DFT results

Crystal & System & Functional & Remark & Result \\
\hline
α-quartz SiO2(0001) with 9.7 F per nm² & etch step (*O)2SiF2 + FNO(g) → (*O)SiF3 + *ONO (FNO breaking the Si-O back bond), 1.44 nm² cell & r2SCAN+rVV10 & one edge is a state of the slab's back & highest occupied level of the slab relative to the vacuum level before reaction -9.36 eV; vacuum-referenced lowest unoccupied eigenvalue of the slab prior to the step -2.79 eV \\
dimerized silicon (100)-(2×1) whose dimers each carry one hydrogen atom and one OH group, the latter always on the same side of the row & reaction O-H* + SiH(NMe2)3 → O-SiH(NMe2)2* + HNMe2 (first ligand exchange), 1.18 nm² cell & r2SCAN+rVV10 & its k-points omit Γ, so the gap may be too wide & highest occupied level of the slab relative to the vacuum level before the reaction -4.93 eV; lowest unoccupied eigenvalue of the slab prior to the step (E_vac = 0) -3.39 eV; position of the slab's highest filled level on the vacuum scale following the reaction and release of any volatile product -4.45 eV \\
amorphous Si3N4 with 4.3 NH2 and 4.3 NH per nm² & inhibitor layer of octylphosphonic acid (bound by OctPO3H2 + NH2* → PC8H18O3* + NH3), 1.16 nm² cell, 0.9 molecules per nm² & r2SCAN+rVV10 & one patch of a glass that a learned potential made; the slab has a lower form & energy of the highest occupied electronic state of the slab with respect to the vacuum level -4.93 eV; E_LUMO of the slab relative to E_vac -0.92 eV \\
amorphous HfO2 surface bearing 6.7 OH groups per nm² & full inhibitor layer of methanesulfonic acid (bound by MeSO3H + OH* → CH3SO3* + H2O), 1.19 nm² cell, 4.2 molecules per nm² & r2SCAN+rVV10 & one patch of a glass that a learned potential made & energy of the highest occupied electronic state of the slab with respect to the vacuum level -5.41 eV; E_LUMO of the slab relative to E_vac -1.10 eV \\